{"formula": "MoAs2", "sg": "Cmc21", "xc": "r2SCAN", "theoretical band gap [eV]": 0.00, "expt.": "MoAs2 (C2/m): band gap 0 eV (a metal, no gap)"}
{"formula": "CaPdZn", "sg": "Imma", "xc": "PBEsol", "theoretical band gap [eV]": 0.00}